Simulation summary

compound & system & theory & remark & log10 of the desorption rate constant in s⁻¹ at 200 °C & log10 of the desorption rate constant in s⁻¹ at 300 °C & log10 of the desorption rate constant in s⁻¹ at 400 °C \\
\hline
SiHF₃/MoSi₂(101̄1) (hexagonal phase, Si termination) & - & detailed balance with unit sticking on r2SCAN+rVV10//rev-vdW-DF2 & the same calculation in rev-vdW-DF2 missed its lab check on binding energies & 12.8 & 13.1 & 13.2 \\
CH₄* on Si-terminated NiSi₂(111) & - & detailed balance with unit sticking on r2SCAN+rVV10//rev-vdW-DF2 & the same calculation in rev-vdW-DF2 missed its lab check on binding energies & 11.3 & 11.3 & 11.3 \\
Ir(CH₂CHCH₂)(CO)₃ on Ir(111) & - & detailed balance with unit sticking on RPBE//rev-vdW-DF2 & the same calculation in rev-vdW-DF2 missed its lab check on binding energies; a bond is so stretched that an adsorbate may be little more than its pieces; a ligand is bound by another atom than usual; some starts fell apart, so it may be short-lived & 1.6 & 4.8 & 7.0 \\
N2 adsorbed on Si/Ti-terminated C54-TiSi2(131) (axes a < b < c) & - & detailed balance with unit sticking on optB88-vdW//rev-vdW-DF2 & the same calculation in rev-vdW-DF2 missed its lab check on binding energies & 8.0 & 9.4 & 10.4 \\
Hacac(ads) on Mo(110) & Hacac: acetylacetone (enol) & detailed balance with unit sticking on optB88-vdW//rev-vdW-DF2 & the same calculation in rev-vdW-DF2 missed its lab check on binding energies & -6.5 & -1.9 & 1.3 \\
Ru(EtCp)2 adsorbed on Ru(10-11) & - & detailed balance with unit sticking on optB88-vdW//rev-vdW-DF2 & the same calculation in rev-vdW-DF2 missed its lab check on binding energies & 0.2 & 3.3 & 5.4 \\
AlHF2 adsorbed on Al/Co-terminated CoAl(110) & - & detailed balance with unit sticking on rev-vdW-DF2 & this method missed its lab check on binding energies & -10.7 & -6.0 & -2.7 \\
SiH2I2 adsorbed on Si-terminated ZrSi2(021) (axes c < a < b) & - & detailed balance with unit sticking on r2SCAN+rVV10//rev-vdW-DF2 & the same calculation in rev-vdW-DF2 missed its lab check on binding energies; some starts fell apart, so it may be short-lived & 10.4 & 11.4 & 12.1 \\
Rh(acac)(cod) adsorbed on Rh(211) & acac: acetylacetonate, cod: 1,5-cyclooctadiene & detailed balance with unit sticking on rev-vdW-DF2 & this method missed its lab check on binding energies & -12.0 & -6.4 & -2.6 \\
AlH(CH₃)Cl(ads) on NiAl(110) with Al/Ni termination & - & detailed balance with unit sticking on rev-vdW-DF2 & this method missed its lab check on binding energies & -2.6 & 0.8 & 3.2 \\
WF₃/t-WSi₂(112) (Si-terminated) & - & detailed balance with unit sticking on rev-vdW-DF2 & this method missed its lab check on binding energies; some starts fell apart, so it may be short-lived & -23.7 & -16.4 & -11.3 \\
NiF₂ adsorbed on the NiSi (010) facet terminated by nickel and silicon (b axis shortest, c axis longest) & - & detailed balance with unit sticking on r2SCAN+rVV10//rev-vdW-DF2 & the same calculation in rev-vdW-DF2 missed its lab check on binding energies; some starts fell apart, so it may be short-lived & -16.2 & -10.5 & -6.5 \\
SiF₂I₂ on the Ru/Si-terminated CsCl-type RuSi(110) surface & - & detailed balance with unit sticking on r2SCAN+rVV10//rev-vdW-DF2 & the same calculation in rev-vdW-DF2 missed its lab check on binding energies; an adsorbed state has a lower form, perhaps behind a barrier & 7.4 & 9.0 & 10.1 \\
CH₂CCH₂(ads) on RhAl(110) with Al/Rh termination & - & detailed balance with unit sticking on RPBE//rev-vdW-DF2 & the same calculation in rev-vdW-DF2 missed its lab check on binding energies & 11.4 & 12.4 & 13.2 \\
SiH₂Cl₂ adsorbed on the Si-terminated HfSi(210) surface (b < c < a) & - & detailed balance with unit sticking on RPBE//rev-vdW-DF2 & the same calculation in rev-vdW-DF2 missed its lab check on binding energies & 10.4 & 11.5 & 12.2 \\
H₂O₂ on Cu(111) & - & detailed balance with unit sticking on optB88-vdW//rev-vdW-DF2 & the same calculation in rev-vdW-DF2 missed its lab check on binding energies & 11.1 & 11.7 & 12.1 \\
SiH₃N(CH₃)₂ adsorbed on the Si-terminated TiSi(210) surface (b < c < a) & - & detailed balance with unit sticking on rev-vdW-DF2 & this method missed its lab check on binding energies & 1.9 & 4.8 & 6.9 \\
AlH2(CH3) adsorbed on Al/Sc-terminated Al3Sc(111) & - & detailed balance with unit sticking on optB88-vdW//rev-vdW-DF2 & the same calculation in rev-vdW-DF2 missed its lab check on binding energies; some starts fell apart, so it may be short-lived & -3.0 & 0.5 & 2.8 \\
atomic F adsorbate/IrAl(110) (mixed Al/Ir termination) & - & detailed balance with unit sticking on r2SCAN+rVV10//rev-vdW-DF2 & the same calculation in rev-vdW-DF2 missed its lab check on binding energies & -30.8 & -23.0 & -17.5 \\
CH₃CN on Co(0001) & - & detailed balance with unit sticking on optB88-vdW//rev-vdW-DF2 & the same calculation in rev-vdW-DF2 missed its lab check on binding energies & -0.2 & 2.8 & 4.8 \\
CH₃N(CH₃)CH₂CHCH₂ adsorbed on Al-terminated theta-CuAl₂(001) & - & detailed balance with unit sticking on r2SCAN+rVV10//rev-vdW-DF2 & the same calculation in rev-vdW-DF2 missed its lab check on binding energies & -1.6 & 2.0 & 4.6 \\
Al(EtCp) adsorbed on Al-terminated RuAl(100) & - & detailed balance with unit sticking on rev-vdW-DF2 & this method missed its lab check on binding energies & 8.0 & 9.7 & 10.8 \\
NO adsorbed on Si-terminated IrSi(011) (axes b < a < c) & - & detailed balance with unit sticking on RPBE//rev-vdW-DF2 & the same calculation in rev-vdW-DF2 missed its lab check on binding energies & 7.6 & 9.2 & 10.4 \\
WO₂Br on W(110) & - & detailed balance with unit sticking on optB88-vdW//rev-vdW-DF2 & the same calculation in rev-vdW-DF2 missed its lab check on binding energies & -37.0 & -27.3 & -20.5 \\